According to PBEsol on r²SCAN geometries, interstitial Mo in amorphous Y<sub>2</sub>Si<sub>2</sub>O<sub>7</sub> (charge +2, Fermi level at mid-gap, mean over cells' lowest sites) (remark: not checked against measurements; a learned potential made the glass) has a solution energy with bulk molybdenum as the reference state of 3.09 eV and a solution energy relative to an isolated Mo atom of -4.03 eV.